the fcc Rh(111) / about 10 Å of melt-quenched Ti2ON / fcc Rh(111) junction, the lowest in energy of 3 small samples, listed from the bottom up, close-packed rows parallel, the two leads aligned / DFT (PBEsol) (remark: the same calculation in r2SCAN missed its lab check; a learned potential made the glass) / rigid work of separation (at the weakest rigid cut) 3.88 J/m² / relaxed work of separation (at the weakest rigid cut) 3.72 J/m² / rigid work of separation (between the lower Rh and the Ti2ON) 6.13 J/m² / rigid work of separation (between the Ti2ON and the upper Rh) 5.28 J/m²